{"formula": "CH3CH2CH3* → CH3CH2CH2* + H* on Cu(111)", "xc": "harmonic transition-state theory on optB88-vdW//rev-vdW-DF2", "remark": "the same calculation in rev-vdW-DF2 missed its lab check on barriers", "decadic logarithm of the forward rate coefficient in s⁻¹ at 200 °C": -3.4, "decadic logarithm of the forward rate coefficient in s⁻¹ at 300 °C": -0.8, "decadic logarithm of the forward rate coefficient in s⁻¹ at 400 °C": 1.1, "base-10 logarithm of the per-site reverse rate constant in s⁻¹ at 300 °C and unit coverages": 8.2, "log10 of the reaction probability per gas-surface collision at 300 °C": -12.5}
{"formula": "formation of CNH* and H* from adsorbed CHNH on (010)-oriented ScSi with Sc/Si surface termination (Miller indices for c < a < b)", "xc": "harmonic transition-state theory on RPBE//rev-vdW-DF2", "decadic logarithm of the forward rate coefficient in s⁻¹ at 200 °C": 4.7, "decadic logarithm of the forward rate coefficient in s⁻¹ at 300 °C": 6.2, "decadic logarithm of the forward rate coefficient in s⁻¹ at 400 °C": 7.2, "base-10 logarithm of the per-site reverse rate constant in s⁻¹ at 300 °C and unit coverages": 5.0}
{"formula": "surface reaction RhCl(PF3)2* → Rh(PF3)2* + Cl* on the Si-terminated MnP-type RhSi(011) surface (axes b < a < c)", "xc": "harmonic transition-state theory on RPBE//rev-vdW-DF2", "remark": "the barrier may be too low, as DFT didn't follow the whole path; it probably has a faster way to split", "decadic logarithm of the forward rate coefficient in s⁻¹ at 200 °C": 6.1, "decadic logarithm of the forward rate coefficient in s⁻¹ at 300 °C": 7.2, "decadic logarithm of the forward rate coefficient in s⁻¹ at 400 °C": 8.1, "base-10 logarithm of the per-site reverse rate constant in s⁻¹ at 300 °C and unit coverages": 3.8, "log10 of the reaction probability per gas-surface collision at 300 °C": 0.0}
{"formula": "the reaction CH3NC(CH3)NCH* + O* → CH3NC(CH3)NC* + OH* on Ir(111)", "xc": "harmonic transition-state theory on RPBE//rev-vdW-DF2", "log10(kf/s⁻¹) at 200 °C, per site at unit coverages": 0.0, "log10(kf/s⁻¹) at 300 °C, per site at unit coverages": 2.4, "log10(kf/s⁻¹) at 400 °C, per site at unit coverages": 4.0, "base-10 logarithm of the per-site reverse rate constant in s⁻¹ at 300 °C and unit coverages": 1.2}
{"formula": "surface reaction Al(CH3CH(CH2)CH3)3Cl(ads) → Al(CH3CH(CH2)CH3)3(ads) + Cl(ads) on aluminum-terminated γ-TiAl(110)", "xc": "harmonic transition-state theory on optB88-vdW//rev-vdW-DF2", "remark": "the same calculation in rev-vdW-DF2 missed its lab check on barriers", "decadic logarithm of the forward rate coefficient in s⁻¹ at 200 °C": 6.5, "decadic logarithm of the forward rate coefficient in s⁻¹ at 300 °C": 7.8, "decadic logarithm of the forward rate coefficient in s⁻¹ at 400 °C": 8.7, "base-10 logarithm of the per-site reverse rate constant in s⁻¹ at 300 °C and unit coverages": 11.5}
{"formula": "ZnI2* → ZnI* + I* on Mo(110)", "xc": "harmonic transition-state theory on RPBE//rev-vdW-DF2", "remark": "a bond is so stretched that an adsorbate may be little more than its pieces; the barrier may be far too high, as the path may not begin at the reactant's lowest pose; the path may not begin at the reactant's pose; no saddle, as the path falls straight to the products", "decadic logarithm of the forward rate coefficient in s⁻¹ at 200 °C": 8.6, "decadic logarithm of the forward rate coefficient in s⁻¹ at 300 °C": 9.2, "decadic logarithm of the forward rate coefficient in s⁻¹ at 400 °C": 9.6, "base-10 logarithm of the per-site reverse rate constant in s⁻¹ at 300 °C and unit coverages": 5.3}
{"formula": "reaction AlH2(hfac)* → AlH(hfac)* + H* on Al-terminated θ-CuAl2(001)", "case": "hfac: hexafluoroacetylacetonate", "xc": "harmonic transition-state theory on RPBE//rev-vdW-DF2", "decadic logarithm of the forward rate coefficient in s⁻¹ at 200 °C": 7.6, "decadic logarithm of the forward rate coefficient in s⁻¹ at 300 °C": 8.6, "decadic logarithm of the forward rate coefficient in s⁻¹ at 400 °C": 9.3, "base-10 logarithm of the per-site reverse rate constant in s⁻¹ at 300 °C and unit coverages": 7.0, "log10 of the reaction probability per gas-surface collision at 300 °C": -1.5}
{"formula": "reaction Ru(dmpd)* + O* → Ru* + CH3C(CH2)CHC(CH3)CH2O* on Ru(0001)", "case": "dmpd: 2,4-dimethylpentadienyl", "xc": "harmonic transition-state theory on r²SCAN+rVV10//rev-vdW-DF2", "remark": "the same calculation in rev-vdW-DF2 missed its lab check on barriers; the saddle is only one stage's, and another may be higher; DFT didn't follow the whole path; the saddle is mainly another motion than the bond's breaking", "log10(kf/s⁻¹) at 200 °C, per site at unit coverages": -14.1, "log10(kf/s⁻¹) at 300 °C, per site at unit coverages": -9.5, "log10(kf/s⁻¹) at 400 °C, per site at unit coverages": -6.2, "base-10 logarithm of the per-site reverse rate constant in s⁻¹ at 300 °C and unit coverages": -0.6}
{"formula": "Al–Cl scission in adsorbed Al(CH3CH(CH2)CH3)2Cl yielding surface-bound Al(CH3CH(CH2)CH3)2 and Cl fragments on Al/Ni-terminated NiAl(110)", "xc": "harmonic transition-state theory on optB88-vdW//rev-vdW-DF2", "remark": "the same calculation in rev-vdW-DF2 missed its lab check on barriers; the saddle has no imaginary mode on a rigid slab", "decadic logarithm of the forward rate coefficient in s⁻¹ at 200 °C": 9.3, "decadic logarithm of the forward rate coefficient in s⁻¹ at 300 °C": 9.9, "decadic logarithm of the forward rate coefficient in s⁻¹ at 400 °C": 10.4, "base-10 logarithm of the per-site reverse rate constant in s⁻¹ at 300 °C and unit coverages": 11.3, "log10 of the reaction probability per gas-surface collision at 300 °C": 0.0}
{"formula": "CH3Cl(ads) → CH3(ads) + Cl(ads) on hexagonal MoSi2(10-11) (Si termination)", "xc": "harmonic transition-state theory on RPBE//rev-vdW-DF2", "remark": "the reactant is unbound in this method, so this means little", "decadic logarithm of the forward rate coefficient in s⁻¹ at 200 °C": -0.9, "decadic logarithm of the forward rate coefficient in s⁻¹ at 300 °C": 1.2, "decadic logarithm of the forward rate coefficient in s⁻¹ at 400 °C": 2.7}
{"formula": "the reaction CH2C(CH)CH* → CH2C(C)CH* + H* on Ru/Si-terminated CsCl-type RuSi(110)", "xc": "harmonic transition-state theory on RPBE//rev-vdW-DF2", "decadic logarithm of the forward rate coefficient in s⁻¹ at 200 °C": 7.4, "decadic logarithm of the forward rate coefficient in s⁻¹ at 300 °C": 8.3, "decadic logarithm of the forward rate coefficient in s⁻¹ at 400 °C": 9.1, "base-10 logarithm of the per-site reverse rate constant in s⁻¹ at 300 °C and unit coverages": 10.5}
{"formula": "CH3C(N)NH* → CH3C(N)N* + H* on Co(0001)", "xc": "harmonic transition-state theory on optB88-vdW//rev-vdW-DF2", "remark": "the same calculation in rev-vdW-DF2 missed its lab check on barriers", "decadic logarithm of the forward rate coefficient in s⁻¹ at 200 °C": 1.6, "decadic logarithm of the forward rate coefficient in s⁻¹ at 300 °C": 3.6, "decadic logarithm of the forward rate coefficient in s⁻¹ at 400 °C": 5.0, "base-10 logarithm of the per-site reverse rate constant in s⁻¹ at 300 °C and unit coverages": 3.3}
{"formula": "reaction Ti(C6H6)2* → Ti(cyclo[CCHCHCHCHCH])(C6H6)* + H* on Al-terminated Al3Ti(110)", "xc": "harmonic transition-state theory on rev-vdW-DF2", "remark": "this method missed its lab check on barriers; the barrier may be too low, as DFT didn't follow the whole path", "decadic logarithm of the forward rate coefficient in s⁻¹ at 200 °C": 6.1, "decadic logarithm of the forward rate coefficient in s⁻¹ at 300 °C": 7.2, "decadic logarithm of the forward rate coefficient in s⁻¹ at 400 °C": 7.9, "base-10 logarithm of the per-site reverse rate constant in s⁻¹ at 300 °C and unit coverages": 3.0, "log10 of the reaction probability per gas-surface collision at 300 °C": -3.4}
{"formula": "cleavage of hydrogen from surface-bound CH4, with CH3 and H both staying adsorbed, on CoSi2(111) terminated by silicon", "xc": "harmonic transition-state theory on rev-vdW-DF2", "remark": "this method missed its lab check on barriers; the barrier may be too low, as DFT didn't follow the whole path", "decadic logarithm of the forward rate coefficient in s⁻¹ at 200 °C": -2.9, "decadic logarithm of the forward rate coefficient in s⁻¹ at 300 °C": -0.8, "decadic logarithm of the forward rate coefficient in s⁻¹ at 400 °C": 0.7, "base-10 logarithm of the per-site reverse rate constant in s⁻¹ at 300 °C and unit coverages": 0.8, "log10 of the reaction probability per gas-surface collision at 300 °C": -11.9}
{"formula": "splitting of surface-bound CH3N into surface-bound CH3 and one nitrogen adatom on the silicon/titanium-terminated (131) face of C54 TiSi2 (a-axis shortest, c-axis longest)", "xc": "harmonic transition-state theory on rev-vdW-DF2", "remark": "this method missed its lab check on barriers", "decadic logarithm of the forward rate coefficient in s⁻¹ at 200 °C": -1.9, "decadic logarithm of the forward rate coefficient in s⁻¹ at 300 °C": 0.8, "decadic logarithm of the forward rate coefficient in s⁻¹ at 400 °C": 2.7, "base-10 logarithm of the per-site reverse rate constant in s⁻¹ at 300 °C and unit coverages": -1.4}
{"formula": "reaction EtCpH* → (EtCp)* + H* on Ni-terminated δ-Ni2Si(100) (axes b < a < c)", "case": "EtCpH: 1-ethylcyclopentadiene", "xc": "harmonic transition-state theory on optB88-vdW//rev-vdW-DF2", "remark": "the same calculation in rev-vdW-DF2 missed its lab check on barriers", "decadic logarithm of the forward rate coefficient in s⁻¹ at 200 °C": 5.3, "decadic logarithm of the forward rate coefficient in s⁻¹ at 300 °C": 6.8, "decadic logarithm of the forward rate coefficient in s⁻¹ at 400 °C": 7.8, "base-10 logarithm of the per-site reverse rate constant in s⁻¹ at 300 °C and unit coverages": 7.6, "log10 of the reaction probability per gas-surface collision at 300 °C": 0.0}